Calculated properties

At the perturbation theory (r2SCAN) level, ordered CdSe<sub>0.5</sub>S<sub>0.5</sub> (P3m1) shows an ε<sub>∞</sub> used in AMSET of 5.9.

At the perturbation theory (r2SCAN) level, Ba<sub>3</sub>NbAs<sub>3</sub>O (Pnma) shows an ε<sub>∞</sub> used in AMSET of 7.0.

According to perturbation theory (r2SCAN), ordered Ge<sub>0.125</sub>Si<sub>0.875</sub>O<sub>2</sub> (Immm) has an ε<sub>∞</sub> used in AMSET of 3.3.

At the perturbation theory (r2SCAN) level, PbZrO<sub>4</sub> (I4<sub>1</sub>/a) shows an ε<sub>∞</sub> used in AMSET of 6.1.

At the perturbation theory (r2SCAN) level, antiperovskite Ca<sub>3</sub>BiN (Pm-3m) (temperature: 600, bands: hse06, carriers: electrons, doping: 19) shows an ε<sub>∞</sub> used in AMSET of 9.7.

At the perturbation theory (r2SCAN) level, Cu<sub>2</sub>ZnSiTe<sub>2</sub>Se<sub>2</sub> (C2) (temperature: 600, bands: hse06, carriers: electrons, doping: 19) shows an ε<sub>∞</sub> used in AMSET of 9.7.

At the perturbation theory (r2SCAN) level, Sn<sub>2</sub>SiSe<sub>6</sub> (C2/c) shows an ε<sub>∞</sub> used in AMSET of 6.8.

According to perturbation theory (r2SCAN), Au<sub>2</sub>InGaO<sub>4</sub> (P-3m1) has an ε<sub>∞</sub> used in AMSET of 6.5.

At the perturbation theory (r2SCAN) level, Cu<sub>3</sub>Ga<sub>3</sub>Te<sub>4</sub>Se<sub>2</sub> (C2) shows an ε<sub>∞</sub> used in AMSET of 11.0.

At the perturbation theory (r2SCAN) level, LiSbTeO<sub>6</sub> (R3) (temperature: 600, bands: hse06, carriers: electrons, doping: 19) shows an ε<sub>∞</sub> used in AMSET of 4.1.

According to perturbation theory (r2SCAN), AgCd<sub>2</sub>AlSe<sub>2</sub>S<sub>2</sub> (Cm) has an ε<sub>∞</sub> used in AMSET of 6.0.

According to perturbation theory (r2SCAN), half-Heusler ThNiSn has an ε<sub>∞</sub> used in AMSET of 25.6.

According to perturbation theory (r2SCAN), BiSbTe<sub>3</sub> (P2/m) has an ε<sub>∞</sub> used in AMSET of 29.4.

According to perturbation theory (r2SCAN), Ba3Sn2O7 (I4/mmm) has an ε<sub>∞</sub> used in AMSET of 4.1.

According to perturbation theory (r2SCAN), Cu<sub>4</sub>HfSe<sub>4</sub> (P-43m) (temperature: 600, bands: hse06, carriers: electrons, doping: 19) has an ε<sub>∞</sub> used in AMSET of 8.1.

At the perturbation theory (r2SCAN) level, Ba2AgInO4 (P4/mmm) shows an ε<sub>∞</sub> used in AMSET of 4.5.

According to perturbation theory (r2SCAN), ordered Ga<sub>0.5</sub>Al<sub>0.5</sub>Sb (R3m) has an ε<sub>∞</sub> used in AMSET of 12.7.

At the perturbation theory (r2SCAN) level, ZnGaPS (R3m) (temperature: 600, bands: hse06, carriers: electrons, doping: 19) shows an ε<sub>∞</sub> used in AMSET of 7.2.

At the perturbation theory (r2SCAN) level, Rb<sub>2</sub>ZnSnTe<sub>4</sub> (I-42m) shows an ε<sub>∞</sub> used in AMSET of 6.7.

According to perturbation theory (r2SCAN), BaSrZnP2 (Cmc2_1) has an ε<sub>∞</sub> used in AMSET of 8.7.

According to perturbation theory (r2SCAN), AcAs (Fm-3m) (temperature: 300, bands: hse06, carriers: holes, doping: 19) has an ε<sub>∞</sub> used in AMSET of 13.4.

According to perturbation theory (r2SCAN), ScRhTe (F-43m) has an ε<sub>∞</sub> used in AMSET of 15.1.

According to perturbation theory (r2SCAN), CsTlTe<sub>5</sub> (Cmcm) has an ε<sub>∞</sub> used in AMSET of 14.1.

According to perturbation theory (r2SCAN), Th3PN3 (R3m) (temperature: 600, bands: hse06, carriers: holes, doping: 19) has an ε<sub>∞</sub> used in AMSET of 9.3.